Simulation summary

DFT (PBEsol) gives rutile TiO2 with 4 Sb_Ti + 1 V_Ti per 12 f.u. (lowest arrangement found, stress-free, space group Pmm2, the ideal rutile cell's axes a ≤ b) (remark: the same calculation in PBEsol on the r2SCAN+rVV10 structure missed its lab check; the rutile cell can't hold a distortion that may lower it; its symmetry isn't settled) an optical permittivity along a of 5.70, an optical permittivity along b of 5.70 and an optical permittivity along c of 6.43.
PBEsol on r2SCAN+rVV10 geometries predicts that perovskite-type BaZrO3 with 2 Na on the Ba sublattice and 1 vacancy on the O sublattice per 8 formula units (most stable configuration found, relaxed to zero stress, Pmm2, apc ≤ bpc ≤ cpc) (remark: this method missed its lab check) has an optical permittivity along a of 4.70, an optical permittivity along b of 4.75 and an optical permittivity along c of 4.62.
DFT (PBEsol) predicts that a coherent, periodic multilayer of rock-salt-type MgO and ZnO with layers parallel to (001) (P4/mmm phase, stress-free 3/1 cation-layer sequence, a ≤ b along the pseudocubic axes) (remark: the same calculation in PBEsol on the r2SCAN+rVV10 structure missed its lab check) has an optical permittivity along a of 3.70, an optical permittivity along b of 3.70 and an optical permittivity along c of 3.60.
PBEsol on r2SCAN+rVV10 geometries gives perovskite-phase KTaO3 ((111) film at 0% biaxial strain, space group Pm-3m, pseudocubic axes a ≤ b ≤ c) (remark: this method missed its lab check) an optical permittivity along a of 5.46, an optical permittivity along b of 5.46 and an optical permittivity along c of 5.46.
PBEsol on r2SCAN+rVV10 geometries predicts that anatase TiO2 with 1 Nd for Ti and 1 interstitial H in 16 formula units (lowest arrangement found, stress-free, space group Pm, the ideal anatase cell's axes a ≤ b) (remark: this method missed its lab check) has an optical permittivity along a of 6.43, an optical permittivity along b of 6.31 and an optical permittivity along c of 5.84.
PBEsol on r2SCAN+rVV10 geometries gives rock-salt MgO with 2 Y for Mg and 1 Mg vacancy in 16 formula units (lowest arrangement found, stress-free, space group C2, pseudocubic axes a ≤ b ≤ c) (remark: this method missed its lab check) an optical permittivity along a of 3.42, an optical permittivity along b of 3.42 and an optical permittivity along c of 3.42.
DFT (PBEsol) predicts that rutile TiO2 with 3 V for Ti and 1 Li for Ti in 16 formula units (lowest arrangement found, stress-free, space group P1, the ideal rutile cell's axes a ≤ b) (remark: the same calculation in PBEsol on the r2SCAN+rVV10 structure missed its lab check) has an optical permittivity along a of 7.07, an optical permittivity along b of 7.08 and an optical permittivity along c of 8.17.
PBEsol on r2SCAN+rVV10 geometries predicts that anatase-type TiO2 with Ti-site co-doping by 1 Zn and 2 Sb per 16 formula units (lowest-energy config. found, stress σ = 0, s.g. C2, ideal anatase axes a ≤ b) (remark: this method missed its lab check) has an optical permittivity along a of 6.16, an optical permittivity along b of 6.16 and an optical permittivity along c of 5.79.
DFT-LDA gives TiO2:Zn,Sb (rutile, 4 Zn_Ti + 8 Sb_Ti in 12 f.u.) (most stable configuration found, fully relaxed, P42/mnm symmetry, ideal rutile axes, a ≤ b) (remark: the same calculation in PBEsol on the r2SCAN+rVV10 structure missed its lab check) an optical permittivity along a of 4.58, an optical permittivity along b of 4.58 and an optical permittivity along c of 4.92.
DFT-LDA predicts that a (100)-oriented anatase TiO2/SnO2 superlattice (2 and 1 cation planes in turn, stress-free, space group Imma, the ideal anatase cell's axes) (remark: the same calculation in PBEsol on the r2SCAN+rVV10 structure missed its lab check) has an optical permittivity along a of 5.71, an optical permittivity along b of 5.53 and an optical permittivity along c of 5.50.
DFT (PBEsol) predicts that (W + N)-doped rutile TiO2 (16-f.u. cell, 1 Ti replaced with W, 2 O replaced with N) (lowest-energy supercell configuration found, free of stress, orthorhombic Fmm2, axes of the undistorted rutile cell, a ≤ b) (remark: the same calculation in PBEsol on the r2SCAN+rVV10 structure missed its lab check) has an optical permittivity along a of 7.61, an optical permittivity along b of 7.61 and an optical permittivity along c of 8.87.
DFT (PBEsol) gives a perovskite cell of 8 SrTiO3 units with 4 of its strontium atoms replaced by barium (one quasi-random cell, (111) film at 0% biaxial strain, space group Cc, pseudocubic axes a ≤ b ≤ c) (remark: the same calculation in PBEsol on the r2SCAN+rVV10 structure missed its lab check; for one orientation of the dopants) an optical permittivity along a of 6.13, an optical permittivity along b of 6.08 and an optical permittivity along c of 6.08.
PBEsol on r2SCAN+rVV10 geometries predicts that rutile-type TiO2 with 1 Ga and 1 V substituted on the Ti sublattice per 16-formula-unit cell (lowest in energy of the arrangements tried, relaxed to σij = 0, Cm space group, indexed on the ideal rutile cell with a ≤ b) (remark: this method missed its lab check) has an optical permittivity along a of 7.11, an optical permittivity along b of 7.11 and an optical permittivity along c of 8.36.
PBEsol on r2SCAN+rVV10 geometries gives perovskite-type BaTiO3 in which niobium replaces 1 of the titanium atoms and nitrogen replaces 1 of the oxygen atoms in 8 formula units (minimum-energy configuration among those sampled, fully optimized, Cm symmetry, a ≤ b ≤ c in pseudocubic notation) (remark: this method missed its lab check) an optical permittivity along a of 6.02, an optical permittivity along b of 6.02 and an optical permittivity along c of 5.90.
PBEsol on r2SCAN+rVV10 geometries predicts that a perovskite cell of 8 BaTiO3 units with 4 of its barium atoms replaced by lead (one quasi-random supercell, stress: none, space group: P42mc, pseudocubic axes: a ≤ b ≤ c) (remark: this method missed its lab check) has an optical permittivity along a of 6.77, an optical permittivity along b of 6.77 and an optical permittivity along c of 6.12.
PBEsol on r2SCAN+rVV10 geometries gives anatase-type TiO2 with Ti-site co-doping by 1 Zn and 2 Ta per 16 formula units (most stable of the configurations tested, unstressed P-4m2 structure, axes as in ideal anatase with a ≤ b) (remark: this method missed its lab check) an optical permittivity along a of 6.50, an optical permittivity along b of 6.50 and an optical permittivity along c of 5.87.
DFT (PBEsol) predicts that RP-structured Ba4Ti3O10 ((001) film, 0% biaxial strain, Fmm2, axes of the ideal Ruddlesden-Popper cell with a ≤ b) (remark: the same calculation in PBEsol on the r2SCAN+rVV10 structure missed its lab check) has an optical permittivity along a of 5.64, an optical permittivity along b of 5.64 and an optical permittivity along c of 5.65.
PBEsol on r2SCAN+rVV10 geometries predicts that perovskite-type BaZrO3 with 1 Zn on the Zr sublattice and 1 vacancy on the O sublattice per 8 formula units (minimum-energy configuration among those sampled, fully optimized, Cm symmetry, a ≤ b ≤ c in pseudocubic notation) (remark: this method missed its lab check; its symmetry isn't settled) has an optical permittivity along a of 4.86, an optical permittivity along b of 4.86 and an optical permittivity along c of 4.82.
DFT (PBEsol) gives perovskite-type BaTiO3 in which lanthanum replaces 1 of the barium atoms and scandium replaces 1 of the titanium atoms in 8 formula units (one quasi-random supercell, stress: none, space group: R3m, pseudocubic axes: a ≤ b ≤ c) (remark: the same calculation in PBEsol on the r2SCAN+rVV10 structure missed its lab check) an optical permittivity along a of 5.86, an optical permittivity along b of 5.86 and an optical permittivity along c of 5.86.
PBEsol on r2SCAN+rVV10 geometries gives perovskite SrTiO3 with 6 Ba for Sr and 6 Zr for Ti in 8 formula units (one quasi-random cell, stress-free, space group Cm, pseudocubic axes a ≤ b ≤ c) (remark: this method missed its lab check) an optical permittivity along a of 5.15, an optical permittivity along b of 5.15 and an optical permittivity along c of 4.97.
DFT-LDA gives perovskite-type SrZrO3 in which scandium replaces 1 of the zirconium atoms and fluorine replaces 1 of the oxygen atoms in 8 formula units (lowest-energy configuration found, zero stress, space group P1, pseudocubic axes with a ≤ b ≤ c) (remark: the same calculation in PBEsol on the r2SCAN+rVV10 structure missed its lab check) an optical permittivity along a of 4.46, an optical permittivity along b of 4.59 and an optical permittivity along c of 4.59.
DFT-LDA gives rock-salt BaO with 4 Ca for Ba in 16 formula units (one quasi-random cell, stress-free, space group P1, pseudocubic axes a ≤ b ≤ c) (remark: the same calculation in PBEsol on the r2SCAN+rVV10 structure missed its lab check) an optical permittivity along a of 4.33, an optical permittivity along b of 4.35 and an optical permittivity along c of 4.27.
DFT-LDA predicts that perovskite BaTiO3 with 1 In and 1 Ta both substituting for Ti per 8 formula units (minimum-energy configuration among those sampled, fully optimized, Cm symmetry, a ≤ b ≤ c in pseudocubic notation) (remark: the same calculation in PBEsol on the r2SCAN+rVV10 structure missed its lab check) has an optical permittivity along a of 5.74, an optical permittivity along b of 5.74 and an optical permittivity along c of 5.53.
PBEsol on r2SCAN+rVV10 geometries gives perovskite CaTiO3 with 1 Pb for Ca in 8 formula units (stress-free, space group Pm, pseudocubic axes a ≤ b ≤ c) (remark: this method missed its lab check) an optical permittivity along a of 6.53, an optical permittivity along b of 6.46 and an optical permittivity along c of 6.42.